First-principles data

C_Si near the interface of SiO2 with the polar (0001) and (000-1) faces of 4H-SiC, 1.4 Å from the SiO2/4H-SiC(000-1) interface (C face, interface 2), on the SiC side, site bonded to 4 C
functional: HISS
remark: one site in one model; includes a wider rearrangement of the stack; the same calculation in HSE06 missed its lab check
transition level above valence band of 4H-SiC (+2/0): 0.81 eV